Calculated properties

Compound, Space group, System, Theory, Remark, Result
non-crystalline Ga2O3, -, "Ga atom (bonded to 4 O; 2.84 Å from the defect) at an O vacancy with one H 2.5 Å away (charge -1; as H on metal; the missing O was bonded to 3 Ga; the metals nearest to the vacant site are Ga at 1.1 Å, Ga at 1.6 Å, Ga at 2.5 Å, Ga at 3.1 Å and Ga at 3.4 Å)", r²SCAN, "not checked against measurements; a learned potential made the glass; metals trap two of the electrons; without the cell's charged background, about 0.2 eV higher per unit of positive charge; with the core hole its sign may differ", initial-state Ga 1s binding-energy shift (relative to its element's mean in the defect-free film) 0.17 eV; initial-state Ga 1s binding-energy shift (relative to the same atom without the defect) 0.04 eV
α-cristobalite SiO2(101) with 2.4 OSiMe3 and 2.4 OH per nm², -, "surface Si atom (bonded to O and 2 C, and to C of the adsorbate; 1.3 Å below the adsorbate-free surface's top heavy atom) beside reacted NiCp2 (turned into C11H13Ni (with CH3 from the slab, on Si)), coverage 0.61 per nm²", r2SCAN on r2SCAN+rVV10 geometries, one of several forms of this termination; other products may be lower, "Bader charge of Si (ground state) 2.89 e; Bader charge of Si (with the core hole, counting its charge) 2.14 e"
baddeleyite-type HfO2, -, "H-Ti pair (H_i–Ti_Hf), spin-polarized, total moment 0 μB at charge state -1 and 1 μB at charge state -2, not the lowest-energy structure but a metastable one at charge state -2", HISS, one charge is never the lowest (negative U); the pair isn't bound at some charges; the host also self-traps holes; such values missed their lab check, vertical emission energy if radiative (hole capture at charge -2) 2.92 eV; vertical photoionization energy (hole release from charge -1) 6.09 eV
Ti2N, P4_2/mnm, "bound He–vacancy pair, with the vacancy on the Ti site,, He in 3-fold N coordination", r2SCAN+rVV10 on rescaled r2SCAN geometries, not checked against measurements, "binding energy of interstitial He to the vacancy (positive if they attract, without zero-point energy) 1.92 eV; binding energy of interstitial He to the vacancy (positive if they attract, with zero-point energy from r2SCAN) 1.90 eV"
zinc-blende GaAs, F-43m, "vacancy-N pair (Vac_Ga–N_As), charge -1, C3v symmetry, atom: the defect's N, with 3 Ga as neighbours", r²SCAN, the ground state's spin is unsure; the cell may be too small, "single-atom (Einstein) wavenumber (stiffest axis, with all other atoms held) 588 cm-1; single-atom (Einstein) wavenumber (middle axis, with all other atoms held) 587 cm-1; single-atom (Einstein) wavenumber (softest axis, with all other atoms held) 263 cm-1"
reaction Cu(P(CH3)3)Cp(g) + 25/2 O3(g) → Cu(s) + P(CH3)3(g) + 5 CO2(g) + 25/2 O2(g) + 5/2 H2O(g), -, -, ωB97M(2) with measured sublimation enthalpies, the same calculation in ωB97M-V missed its lab check, reaction enthalpy at 298 K -50.48 eV
NiSi, Pnma, "Pt on one Ni site paired with N displaced from the center of a second, vacant Ni site, MnP-type lattice, 96-site supercell, 3.27 Å apart on sites 2.69 Å apart, with 1 host neighbour(s) in common, N next to 3 Si and 1 Ni", PBEsol on rescaled r2SCAN geometries, not checked against measurements; may include binding to the vacancy beside N, binding energy (positive if they attract) -0.100 eV
"GaAs:Mn (F-43m, N_Mn = 6.9×10²⁰ cm⁻³, 3.12% of Ga sites)", -, "periodically repeated neutral impurity with -43m point symmetry, at the pure host's r2SCAN lattice constants, SOC not included", TASK on r2SCAN geometries, not checked against measurements, share of the conduction band edge on Mn 0.1 %; spin splitting of the conduction band edge (minority minus majority) 0.007 eV
MgZn7Se8, F-43m, "Ba on Zn's site, an ordered alloy, on the 4b site with 4 Se neighbours at a mean 2.47 Å", r²SCAN, -, unpaired electrons (charge +1) 1; unpaired electrons (charge 0) 0.0
amorphous In-Zn-O with In:Zn = 1:5, -, "O atom (bonded to 1 In and 3 Zn at 1.94 to 2.23 Å), non-defective cell, melt-quench realization 3", HSE06 on r2SCAN geometries, such values missed their lab check; a learned potential made the glass, quadrupole coupling C_Q of ¹⁷O -2.44 MHz
amorphous W64B20N16 with one W atom replaced by Bi, -, unweighted average over sites, PBEsol on r2SCAN geometries, not checked against measurements; a learned potential made the glass; only 1 site gave a value; sites were chosen for an easy hop of the host's atom, binding energy to a neighbouring W vacancy (positive if they attract) 1.40 eV
bare (110)-oriented W, -, "band of the antisymmetric Mo-Cl stretch of Cl bonded to Mo and W (one mode per cell) at the reacting site before the step MoCl4* → MoCl3* + Cl* (earlier: MoCl5 dissociates at its bond to Cl), cell covering 1.1 square nanometres", r2SCAN+rVV10, not checked against measurements, "infrared intensity (per cell, field normal to the surface) 0.0 km/mol"
single Sc atom on free-standing monolayer 1H-MoTe2 with one Te of the top layer substituted by O, -, adsorbed from above, r2SCAN+rVV10, -, Bader charge of Sc 1.56 e; Hirshfeld moment of Sc 0.14 μB; net spin moment 1 μB; shortest Sc-O distance 1.93 Å; shortest Sc-Mo distance 2.72 Å; shortest Sc-Te distance 2.77 Å
zinc-blende CdTe, F-43m, "interstitial P, with the pure elements as reservoirs", r2SCAN+rVV10 with HSE06 band edges, a lower state may be missing; not checked against measurements, formation energy with Fermi level in mid gap 2.56 eV; most stable charge with Fermi level in mid gap 1 e
gaseous MgCp(OtBu), -, name: (tert-butoxo)(cyclopentadienyl)magnesium, PBE0-D3(BJ)//ωB97X-D3(BJ), not checked against measurements, vertical ionization energy 8.29 eV; adiabatic ionization energy 8.16 eV
Al(dmap)(CH3) adsorbed on Al-terminated NiAl(100), -, dmap: 1-dimethylamino-2-propoxide, optB88-vdW//rev-vdW-DF2, "the same calculation in rev-vdW-DF2 missed its lab check; some starts fell apart, so it may be short-lived", "formation energy (against Al(s), CH4(g), H2O(g), NH3(g) and H2(g)) 1.43 eV"
GaN(0001) with 3/4 ML NH2 and 1/4 ML NH3 on the Ga top layer, -, "recoil ejection of NH3 from the surface, NH3 launched as a whole with 2.521 eV along the outward normal, its N having 1 bond to surface Ga and lying 0.55 Å below the outermost atom, 1.05 nm² surface cell, T = 0 K, single trajectory", r2SCAN molecular dynamics, "may be off, as the trajectory didn't conserve energy well", gain in potential energy (at 10.3 fs) 0.72 eV; gain in potential energy (at 23.8 fs) 1.49 eV; gain in potential energy (at 40.3 fs) 1.82 eV; gain in potential energy (at 59.8 fs) 1.90 eV; gain in potential energy (at 82.3 fs) 1.88 eV; gain in potential energy (at 107.8 fs) 1.94 eV
bond scission in Si3H8* yielding SiH3SiHSiH3* + H* on Si-terminated TaSi2(10-12) after adsorption of an additional 11.8 Si atoms nm⁻², -, 1.53 nm² of surface per periodic cell, harmonic transition-state theory on RPBE//rev-vdW-DF2, "the reactant is unbound in this method, so this means little", log10 of the forward rate constant in s⁻¹ (200 °C) 6.6; log10 of the forward rate constant in s⁻¹ (300 °C) 7.5; log10 of the forward rate constant in s⁻¹ (400 °C) 8.1
HfSiO4, I4_1/amd, "Ti interstitial defect (Ti_i), under the most favourable growth conditions for the dopant, Δμ_Ti = -1.25 eV relative to the elemental phase", r2SCAN with HSE06 band edges, a lower state may be missing; an unsure finite-size correction; not checked against measurements, formation energy with Fermi level at valence band top (charge +4) -9.42 eV; formation energy with Fermi level at valence band top (charge +3) -7.17 eV
Ru(0001) covered by a quarter monolayer of hcp-hollow O in a (2×2) structure, -, "band of the C-C stretch of CH bonded to two C and Pt (mixed with the bend of CH bonded to two C and Pt; C-C stretch of CH3 bonded to C; the 3rd highest in wavenumber of 3 such; one mode per cell) at the reacting site after the step Pt(MeCp)Me3 → Pt(MeCp)Me2* + Me*, cell covering 1.0 square nanometres", r2SCAN+rVV10, such values missed their lab check in r2SCAN+rVV10; the product may have lower forms, harmonic wavenumber 1256 cm-1
wurtzite AlN, -, "Zn substitutional on Al (Zn_Al), charge +1, spin 1, about Cs symmetry, nucleus: Al with 4 N at 1.87 to 1.93 Å, 1.93 Å from the atom with the most spin", HSE, the isotropic part lacks core polarization, isotropic ²⁷Al hyperfine coupling a -10.1 MHz; axial ²⁷Al hyperfine coupling b (A∥ = a + 2b) 0.73 MHz
reaction Co(tmeda)Cl2* → Co(CH3N(CH3)CH2CHN(CH3)CH3)Cl2* + H* on Si-terminated CoSi2(111) precovered with 8.1 H per nm², -, "1.49 nm² cell, tmeda: tetramethylethylenediamine", RPBE//rev-vdW-DF2, "the layer has a lower arrangement that the search missed; the barrier may be too low, as DFT didn't follow the whole path; the clean surface was searched harder than the layer; the clean surface's value is doubtful", "energy of the transition state less that on the clean surface, both relative to the gas 0.56 eV"
sphalerite ZnTe, -, "vacancy-vacancy pair (Vac_Te–Vac_Te), ground-state structure at each charge state q", DD-r2SCAN, not checked against measurements, "lowest principal value of the elastic dipole (positive if it expands the crystal) (charge +2, Fermi level at the valence band top) 3.7 eV; middle principal value of the elastic dipole (positive if it expands the crystal) (charge +2, Fermi level at the valence band top) 7.4 eV; highest principal value of the elastic dipole (positive if it expands the crystal) (charge +2, Fermi level at the valence band top) 8.6 eV"
TaF5 adsorbed on Al-terminated Al3Ta(110) precovered with 17.9 Ta per nm², -, 1.4 nm² of surface per periodic cell, optB88-vdW//rev-vdW-DF2, the same calculation in rev-vdW-DF2 missed its lab check on clean surfaces; an adsorbed state may be short-lived; it may split as it lands, adsorption energy (negative if bound) -4.55 eV; change in adsorption energy from the clean surface (positive if weaker) -2.21 eV